Simulation summary

(0 1 0) AsF6K surface (space group C2/m), 15.4 Å thick layer / DFT-PBEsol / electron affinity: 4.10 eV
CsHgBrI2 (space group P21/m), (010) surface, 16.8 Å film / SCAN / electron affinity: 3.87 eV
(0 0 1) F5KZr surface (space group Immm), 4.6 Å thick layer / vdW-DF2 / electron affinity: 3.58 eV
(11-20) AuO2Y surface (space group R-3m), 12.4 Å thick layer / DFT-r2SCAN / electron affinity: 1.72 eV